DFT results

Mn2Au9Ag (P4/mmm), Mn_Au× (site 1 of 4), 24-atom cell, from the pure elements
functional: MACE-MPA-0 (machine-learned potential)
remark: not the ground state
defect formation energy: -0.02 eV

AcZn2PN4 (I-42m), neutral N vacancy, 32-atom cell, from the pure elements
functional: PET-OMat-S (machine-learned potential)
defect formation energy: 2.65 eV

InCuHfSe3 (Cmcm), Cu_Hf×, 36-atom cell, from the pure elements
functional: r²SCAN
defect formation energy: 4.92 eV

RuGa2Al6 (P31m), V_Al× (13-fold site), 27-atom cell, from the pure elements
functional: PET-OMAD-S (machine-learned potential)
defect formation energy: 0.38 eV

GaAl5N3As3 (P1), neutral N vacancy (site 1 of 3), 24-atom cell, from the pure elements
functional: SCAN+rVV10
remark: doubtful: it includes the strain energy of another functional's geometry
defect formation energy: 2.90 eV

PbCdSn2Te4 (P2/m), V_Pb×, 32-atom cell, from the pure elements
functional: HSE06
remark: doubtful: it includes the strain energy of another functional's geometry
defect formation energy: 1.45 eV

KBO2 (R-3c), V_O× (4-fold site), 48-atom cell, from the pure elements
functional: r2SCAN+D4
defect formation energy: 5.80 eV

ScTiNi4Ga2 (P-6m2), V_Sc×, 32-atom cell, from the pure elements
functional: SCAN+rVV10
remark: doubtful: it includes the strain energy of another functional's geometry
defect formation energy: 4.82 eV

InGa6As5Sb2 (Imm2), neutral As vacancy (site 5 of 5), 28-atom cell, from the pure elements
functional: r²SCAN
defect formation energy: 3.23 eV

Zr6TiC7 (R-3m), neutral N interstitial, 42-atom cell, from the pure elements
functional: LDA
remark: doubtful: it includes the strain energy of another functional's geometry
defect formation energy: 0.66 eV

HgZn5S4Se2 (P1), S_Se× (next to 4 Zn), 24-atom cell, from the pure elements
functional: LDA
remark: doubtful: it includes the strain energy of another functional's geometry
defect formation energy: -0.24 eV

Zn3Al2Te6 (R3), V_Al× (site 2 of 2), 33-atom cell, from the pure elements
functional: r²SCAN
defect formation energy: 3.57 eV

PtCuAl (P-3m1), neutral Al vacancy, 36-atom cell, from the pure elements
functional: r²SCAN
defect formation energy: 2.34 eV

ZrCu4Zn (F-43m), Zr_Cu×, 24-atom cell, from the pure elements
functional: HSE06
remark: doubtful: it includes the strain energy of another functional's geometry
defect formation energy: 2.63 eV

Ga8P5Sb3 (R3), neutral P-on-Sb antisite, 32-atom cell, from the pure elements
functional: PET-MAD-S 1.6 (machine-learned potential)
defect formation energy: -0.62 eV

AlCl3 (R-3), neutral Cl vacancy, 32-atom cell, Al-rich
functional: rVV10
defect formation energy: 1.78 eV

Pb3SnS4 (Pmn21), neutral Sn-on-Pb antisite (site 1 of 2), 32-atom cell, from the pure elements
functional: HSE06
defect formation energy: 0.37 eV

Ba2MgSbO6 (Fm-3m), N_i×, 30-atom cell, from the pure elements
functional: LDA
remark: doubtful: it includes the strain energy of another functional's geometry
defect formation energy: 0.22 eV

Sr4Ca3Au2 (C2/m), neutral Sr vacancy (15-fold site), 27-atom cell, from the pure elements
functional: HSE06
remark: doubtful: it includes the strain energy of another functional's geometry
defect formation energy: 1.10 eV

CdHg2Zn2Te5 (Cm), V_Te× (site 4 of 5), 30-atom cell, from the pure elements
functional: r²SCAN
remark: doubtful: it includes the strain energy of another functional's geometry
defect formation energy: 1.58 eV

Ga6PSb5 (P3m1), Sb_i×, 36-atom cell, from the pure elements
functional: AM05
remark: doubtful: it includes the strain energy of another functional's geometry
defect formation energy: 1.66 eV

Sc4Ru3Pd (P4/mmm), V_Ru× (site 2 of 3), 32-atom cell, from the pure elements
functional: LDA
remark: doubtful: it includes the strain energy of another functional's geometry
defect formation energy: 1.06 eV

Nb5Mo4Al (P4/mmm), C_i×, 40-atom cell, from the pure elements
functional: PBEsol
defect formation energy: 0.51 eV

H2PbAlO2F3 (P-1), neutral F vacancy (next to 1 Al), 36-atom cell, from the pure elements
functional: PBEsol
defect formation energy: 5.82 eV

BiSbTe (Pnma), V_Bi×, 24-atom cell, from the pure elements
functional: PBEsol
defect formation energy: 1.25 eV

Ga7AlAs2Sb6 (Pm), V_Ga× (site 7 of 7), 32-atom cell, from the pure elements
functional: r²SCAN
defect formation energy: 2.47 eV

Mg3CdZn2S6 (Cm), Cd_Zn× (site 2 of 2), 36-atom cell, from the pure elements
functional: r2SCAN+D3(BJ)-ATM
defect formation energy: 0.34 eV

La2Ir4AlSn3 (P-4m2), V_Sn× (5-fold site), 30-atom cell, from the pure elements
functional: HSE06
remark: doubtful: it includes the strain energy of another functional's geometry
defect formation energy: 3.58 eV

BaCa2LaAg4 (R-3m), La_Ag× (next to 6 Ag, 3 Ba, 4 Ca and 1 La), 32-atom cell, from the pure elements
functional: MACE-MPA-0 (machine-learned potential)
defect formation energy: 1.73 eV

Sr3Cr2O8 (C2), V_Sr× (8-fold site), 26-atom cell, from the pure elements
functional: PBEsol
defect formation energy: 5.05 eV

Cs3As (P63cm), V_As×, 24-atom cell, Cs-rich
functional: PBEsol
defect formation energy: 0.88 eV

La2Ru5Si4 (Fmmm), Si_i×, 33-atom cell, from the pure elements
functional: r²SCAN
defect formation energy: 1.85 eV